First-principles data

DFT-PBEsol gives randomly placed Ru atoms on W sites in WC [P-6m2] (11.8 per 100 lattice sites, or 24% of the W sites) a calculated density of 14.5 g/cm³ and a ΔV/V0 vs. the defect-free crystal with equal site count (uncertainty ≥ 0.5 percentage points) of -1.6 %.
rev-vdW-DF2 gives solid W(C5H5)(allyl)(CO)2 (molecular crystal, space group P21/c, 8 formula units per primitive cell, hypothetical packing copied from the Cr analogue, an ordered model of a disordered crystal) a density ρ of 2.450 g/cm³ and a unique-axis lattice constant of 13.230 Å.
r²SCAN+rVV10 predicts that HfO₂ (polar orthorhombic, No. 29) doped with Si and Ce on 3.12% and 3.12% of the cation sites respectively (0 GPa, Hf₃₀SiCeO₆₄ quasirandom supercell, single configuration) has a theoretical density of 10.227 g/cm³ and an effective frequency of the polar phonons of 301 cm-1.
r²SCAN+rVV10 gives polar o-Hf₀.₅Zr₀.₅O₂ with 6.25% of the cations replaced by Tm and 1.56% of the O sites left vacant as compensation (0 GPa, Hf₁₅Zr₁₅Tm₂O₆₃ quasirandom supercell, single configuration) a theoretical density of 8.277 g/cm³ and an effective frequency of the polar phonons of 304 cm-1.
r²SCAN+rVV10 gives wurtzite Zn0.67Mg0.33O with Ge on 4.17% of the cation sites and compensating vacancies on 4.17% of the cation sites (stress-free, one quasi-random Zn28Mg16Ge2O48 cell) a theoretical density of 4.634 g/cm³, an effective polar phonon frequency normal to the c axis of 422 cm-1 and an effective frequency of polar phonons polarized along c of 378 cm-1.
rev-vdW-DF2 gives solid Os(C14H15)(C5Me5) (C14H15 has SMILES Cc1c2c(c(C)[c-]3cccc13)CCC2) (hypothetical molecular crystal, P1̄, primitive cell containing 2 f.u., structure prototype: the Ru analog) a density ρ of 1.774 g/cm³ and a lowest optical phonon frequency at Γ of 23 cm-1.
DFT-r2SCAN predicts that amorphous Ti38B25N37 (remark: not checked against measurements; a learned potential made the glass) has a density of 4.27 g/cm³ and a rough bulk modulus of 180 GPa.
DFT-PBEsol predicts that amorphous Ti54W36N10 (melt-quenched) (remark: a learned potential made the glass) has a mass density ρ of 10.2 g/cm³.
rev-vdW-DF2 predicts that solid Zn(C18H24N3)2 (C18H24N3 has SMILES CC(C)(C)c1cccc([N-]c2cccc(C(C)(C)C)n2)n1) (crystallizing as discrete molecules in P21, with Z = 4 for the primitive cell) has a density ρ of 1.212 g/cm³ and a unique-axis lattice constant of 20.314 Å.
DFT-PBEsol gives amorphous solid Ta₃₆Ti₅₄N₁₀ (generated by melt quenching) (remark: a learned potential made the glass) a mass density ρ of 9.56 g/cm³.
DFT-PBEsol gives amorphous solid Ti₃₆W₂₄N₄₀ (generated by melt quenching) (remark: its elements have begun to separate, so it may depend on the cell's size; a learned potential made the glass) a mass density ρ of 9.40 g/cm³.
DFT-PBEsol gives amorphous solid Ir₃₆Ta₅₄N₁₀ (generated by melt quenching) (remark: not fully relaxed; a learned potential made the glass) a mass density ρ of 17.9 g/cm³.
DFT-PBEsol gives randomly placed Ga atoms on Si sites in TiSi2 [Fddd] (2.9 per 100 lattice sites, or 4% of the Si sites) a calculated density of 4.29 g/cm³ and a ΔV/V0 vs. the defect-free crystal with equal site count (uncertainty ≥ 0.5 percentage points) of 0.8 %.
DFT-PBEsol predicts that randomly placed Ga atoms on Ir sites in iridium [Fm3̄m, no. 225] (2.9 defects per 100 lattice sites) has a calculated density of 22.2 g/cm³ and a ΔV/V0 vs. the defect-free crystal with equal site count (uncertainty ≥ 0.5 percentage points) of 0.0 %.
DFT-PBEsol gives amorphous solid Ir₃₀Ta₄₅N₂₅ (generated by melt quenching) (remark: a learned potential made the glass) a mass density ρ of 16.6 g/cm³.
rev-vdW-DF2 predicts that solid Pb(C13H22NS2)2 (C13H22NS2 has SMILES S=C([S-])N(C1CCCCC1)C1CCCCC1) (crystal of discrete molecules packed in P21/c, 4 f.u. in the primitive cell) has a density ρ of 1.686 g/cm³ and a unique-axis lattice constant of 9.929 Å.
DFT-PBEsol predicts that randomly placed Sn atoms on Si sites in nickel monosilicide [Pnma, no. 62] (3.1 defects per 100 lattice sites, i.e. 6% of the Si sublattice) has a calculated density of 6.34 g/cm³ and a ΔV/V0 vs. the defect-free crystal with equal site count (uncertainty ≥ 0.5 percentage points) of 2.3 %.
r²SCAN+rVV10 predicts that HfO₂ (polar orthorhombic, No. 29) doped with Ba and W on 3.12% and 3.12% of the cation sites respectively (0 GPa, Hf₃₀BaWO₆₄ quasirandom supercell, single configuration) has a theoretical density of 10.345 g/cm³ and an effective frequency of the polar phonons of 293 cm-1.
rev-vdW-DF2 predicts that solid C6H17BClN (SMILES CC[N+]([BH2-]Cl)(CC)CC) (crystallizing as discrete molecules in P21, with Z = 2 for the primitive cell) has a density ρ of 1.186 g/cm³, a unique-axis lattice constant of 10.599 Å and a lowest optical phonon frequency at Γ of 53 cm-1.
DFT-PBEsol predicts that randomly placed Re atoms on Rh sites in Rh [Fm-3m] (2.9 per 100 lattice sites) has a calculated density of 13.0 g/cm³ and a ΔV/V0 vs. the defect-free crystal with equal site count (uncertainty ≥ 0.5 percentage points) of 0.2 %.
DFT-PBEsol predicts that amorphous solid Ir₄₈Ta₁₂N₄₀ (generated by melt quenching) (remark: some light atoms bonded to each other; its elements have begun to separate, so it may depend on the cell's size; not fully relaxed; a learned potential made the glass) has a mass density ρ of 14.5 g/cm³.
rev-vdW-DF2 predicts that solid Tb(diglyme)(hfac)3 (molecular crystal, P n a 2₁, 4 formula units in the unit cell) has a density ρ of 1.983 g/cm³, a lattice constant along the shortest cell axis of 11.154 Å, a middle lattice constant of 12.377 Å and a maximum lattice parameter, max(a, b, c) of 22.187 Å.
DFT-PBEsol predicts that randomly placed interstitial N atoms in Ru-Al compound Ru₂Al₃ [I4/mmm, no. 139] (6.0 defects per 100 lattice sites) has a calculated density of 6.87 g/cm³ and a ΔV/V0 vs. the defect-free crystal with equal site count (uncertainty ≥ 0.5 percentage points) of 3.0 %.
DFT-PBEsol predicts that randomly placed Zn atoms on Al sites in aluminum [Fm3̄m, no. 225] (12.0 defects per 100 lattice sites) has a calculated density of 3.28 g/cm³ and a ΔV/V0 vs. the defect-free crystal with equal site count (uncertainty ≥ 0.5 percentage points) of -1.2 %.
rev-vdW-DF2 predicts that solid W(C14H25N2)2O2 (C14H25N2 has SMILES CC(=NC1CCCCC1)[N-]C1CCCCC1) (molecular crystal, space group Pna21, 4 formula units per primitive cell, hypothetical packing copied from the Mo analogue) has a density ρ of 1.545 g/cm³, a lattice constant along the shortest cell axis of 11.392 Å, a middle lattice constant of 11.562 Å and a maximum lattice parameter, max(a, b, c) of 21.491 Å.
DFT-PBEsol predicts that randomly placed Nb atoms on Ta sites in tantalum [Im3̄m, no. 229] (6.0 defects per 100 lattice sites) has a calculated density of 16.6 g/cm³ and a ΔV/V0 vs. the defect-free crystal with equal site count (uncertainty ≥ 0.5 percentage points) of 0.0 %.
rev-vdW-DF2 predicts that solid BiNi(thd)2(hfac)3 (molecular crystal, space group P-1, 2 formula units per primitive cell, an ordered model of a disordered crystal) has a density ρ of 1.794 g/cm³.
r²SCAN+rVV10 predicts that HfO₂ (polar orthorhombic, No. 29) doped with Y and P on 3.12% and 3.12% of the cation sites respectively (0 GPa, Hf₃₀YPO₆₄ quasirandom supercell, single configuration) has a theoretical density of 10.102 g/cm³ and an effective frequency of the polar phonons of 305 cm-1.
DFT-PBEsol predicts that amorphous solid Ta₅₄Si₃₆N₁₀ (generated by melt quenching) (remark: a learned potential made the glass) has a mass density ρ of 12.1 g/cm³.